Task: estimate the HSE06 result for Si on C's site next to a vacancy of C in 4H-SiC (P63mc) (on the hexagonal site of C and the quasi-cubic site of C, net spin 0 μB at charge 0 and 1 μB at charge -1).
Answer: mass-weighted lattice relaxation ΔQ between the 0 and -1 charge states 1.58 amu^½ Å and largest single-atom relaxation between charge states 0 and -1 0.13 Å